Simulation summary

CsLuSi4Te10 (No. 82), B-on-Si substitution | the study of a defect (r2SCAN, against HSE06's band edges) | formation energy of the dopant with the Fermi level at midgap 0.97 eV
Ni4ZnGe3 (R3) | r2SCAN | crystallographic density D_x 8.70 g cm⁻³ | cohesive energy E_c 4.16 eV atom⁻¹ | electronic DOS g(E_F) 0.479 per eV per atom
SrPoO3 (R-3) | r2SCAN | crystallographic density D_x 6.61 g cm⁻³ | formation energy with respect to competing phases -21 meV per atom | cohesive energy E_c 4.47 eV atom⁻¹
K2Si2O5 (No. 72) | r2SCAN | computed band gap 5.2 eV
LuHfTaN4 (Pnma) | r2SCAN | E_f -1.7 eV atom⁻¹
In2W3Mo3S6 (P-6) | HSE06 | computed band gap 0.5 eV
Gd12Mg3Al10Si6O48 (R-3), ion: Cu, by: interstitial, directions: 1 | a search for hops corrected in HSE06 (with a learned potential, which alone relaxed some or all structures) | E_m (Cu_i, lowest-barrier path, HSE06) 3.93 eV
AlGeTe (No. 164) | vdW-DF3-opt2 | volume per atom 28 Å³/atom
Rh2InGa(110) surface (No. 123) | r2SCAN | work function 4.6 eV
Zr5Cd4 (No. 123) | PBEsol | computed band gap 0.0 eV
Ca2YO3 (No. 139) | r2SCAN+rVV10 | shear modulus G 90 GPa | Young modulus 222 GPa
CdTe (No. 220) | r2SCAN+rVV10 | shallow-donor binding energy in the hydrogenic effective-mass approximation 5.3 meV | effective Bohr radius of a hydrogenic donor 97.4 angstrom | static relative permittivity ε_r screening a point charge 13.9
Y13Hf16N30 (No. 164) | r2SCAN | shear modulus G 150 GPa | Young modulus 368 GPa
Li2Sc2Hf2N5 (No. 164) | r2SCAN | shear modulus G 152 GPa | Young modulus 357 GPa
Cd2BeO3 (No. 36) | r2SCAN | bulk elastic modulus 138 GPa
Ta4AlC3 MAX phase | r2SCAN | computed band gap 0.0 eV [experimental value: band gap 0 eV (β, metallic, no gap)]
La4O5Se (No. 164) | HSE06 | computed smallest direct gap 3.59 eV | computed fundamental gap including spin–orbit effects 3.34 eV
CaNiSb2 (I-42d) | RPBE (remark: relaxed again to a c axis 6% longer than its try's) | RPBE adsorption energy of H 0.01 eV
LiTl2In3F12 (P21/c) | HSE06 | computed band gap 5.1 eV
ScMg3 (I-43m) | r2SCAN | volume per atom 23 Å³/atom
SiC (No. 164) | HSE06 | computed band gap 2.5 eV [experimental value: SiC (4H, P63mc): band gap 3.26 eV (indirect)]
SrCaPrSbO6 (No. 2) | r2SCAN | shear modulus G 65 GPa | Young modulus 167 GPa
Ba16Cu7ThHfTe7O48 (No. 123) | r2SCAN+U | E_f -2.3 eV atom⁻¹
Pt7IrO15F(10-10) surface (No. 145) | r2SCAN | specific surface energy 1.7 J/m2
Cu4Te2SeCl (No. 121) | r2SCAN+rVV10 | volume per atom 22 Å³/atom
Tl3Hf2Zr4N4 (No. 187) | r2SCAN | volume per atom 16 Å³/atom
CuSn2Sb3 (No. 9) | r2SCAN+rVV10 | minimum anti-site pair energy 0.51 eV
Mg7RuMo16O56 (No. 1) | HSE06 | volume per atom 16 Å³/atom
CuAs2O6 (No. 12) | r2SCAN | highest magnetic moment on any atom 0.73 Bohr magnetons | saturation magnetisation μ_0M_s 0.00 T | E(lowest non-FM order) − E(FM) -13 meV per magnetic atom
Bi20Se3 (No. 164) | r2SCAN+D4 | bulk elastic modulus 30 GPa
Sc3Zr6C8 (P-3m1) | r2SCAN | E_f -0.9 eV atom⁻¹
K4Au2Se (No. 139) | r2SCAN+rVV10 | volume per atom 33 Å³/atom